An O atom (bonded to 2 Ga and 1 Zn; 3.67 Å from the defect) at an O vacancy (charge 0; the missing O was bonded to 3 Ga; nearest metals Ga at 1.5 Å, Ga at 1.6 Å, Ga at 2.2 Å, Ga at 3.4 Å and Ga at 3.7 Å) in non-crystalline Ga-Zn oxide of metal composition Ga:Zn = 5:1 was studied in LAK on r²SCAN geometries (remark: such values missed their lab check; a learned potential made the glass), where its quadrupole coupling C_Q of ¹⁷O equals 5.58 MHz.